Calculated properties

1. C2H8ClN5O (space group P-1, no. 2): HSE06+D3(BJ) (remark: doubtful) hole mass (harmonic mean over directions) 4.076 m_e
2. NaLi3Nb4O12 (space group Im-3m): AK13 (remark: doubtful) hole mass (harmonic mean over directions) 1.826 m_e
3. 15R-SiC (space group R3m, no. 160), +0.8% uniaxial strain along [1-100]: DFT (r2SCAN) hole mass (harmonic mean over directions) 0.594 m_e, energy relative to the unstrained cell 1.002 meV/atom, uniaxial stress, positive in tension 3.965 GPa [observed: unstrained SiC (α, hexagonal, P63mc): hole mass = 1 m_e]
4. Sr2ZrO2Te2 (space group I4/mmm, no. 139): TASK hole mass (harmonic mean over directions) 0.390 m_e, median energy of the optical transitions 6.072 eV